First-principles data

O-precovered Ru(0001) (0.25 ML, hcp sites, 2×2), surface Ru atom (bonded to H, O and 9 Ru, and to C of the adsorbate; 1.1 Å below the adsorbate-free surface's top heavy atom) beside the adsorbed product of the step Ru(EtCp)2 → C14H17Ru* + H* (Ru(EtCp)2 dissociates at a C-H bond of an ethyl's CH3), adsorbate coverage of 0.99 per nm²; RPBE ΔSCF on r2SCAN+rVV10 geometries (remark: its lab check passed, but had no case like this; the product may have lower forms); Fermi-referenced Ru 3d5/2 XPS binding energy calibrated to a single measured peak 280.14 eV; Ru 3d5/2 binding energy shift relative to the substrate peak 0.14 eV
clean (110) surface of RuAl, surface Ru atom (bonded to 6 Al and 4 Ru, and to 3 C and Ru of the adsorbate; 0.4 Å above the adsorbate-free surface's top heavy atom) beside reacted (benzene)(1,3-cyclohexadiene)ruthenium (split into C12H13Ru (on Al and Ru) and H (on Ru)), adsorbate coverage of 1.00 per nm²; r2SCAN ΔSCF on r2SCAN+rVV10 geometries (remark: its lab check passed, but had no case like this; its calibration, in a metal, may not carry over; other products may be lower); Fermi-referenced Ru 3d5/2 XPS binding energy calibrated to a single measured peak 279.34 eV